First-principles data

crystal & space group & method & remark & energy of mixing ΔE$_{mix}$ (reference states: Ti$_5$Ni$_3$ and Ti$_5$Cu$_3$, both in space group Im$\bar{3}$m) [meV/atom] \\
\hline
NiCu$_2$Ti$_5$ & I4/mmm & mBEEF & doubtful: the cell and its end members may not have kept one structure & 4.873 \\